RPBE//rev-vdW-DF2 predicts that the decomposition of chemisorbed or physisorbed NCH₂CH₂N to surface-bound NCH₂CHN and H on Al/Ni-terminated NiAl(110) has a forward barrier Ea,fwd, referenced to the adsorbed reactant of 1.06 eV.
rev-vdW-DF2 predicts that the surface reaction Al(N(CH₃)₂)I2(ads) → AlI₂(ads) + N(CH₃)₂(ads) on Al-terminated γ-TiAl(110) (remark: this method missed its lab check) has a forward barrier Ea,fwd, referenced to the adsorbed reactant of 0.78 eV and an energy of the activated complex relative to the reactant in the gas phase of -1.84 eV.